Computed values

Ga₂Ru₄ScHf₅ in I4/mmm, no. 139 was studied in DFT-PBEsol, where its bulk modulus equals 166 GPa.

Within DFT (LDA), InCu₃Se₄ in I-42m, no. 121 is found to have a calculated band gap of 0.00 eV.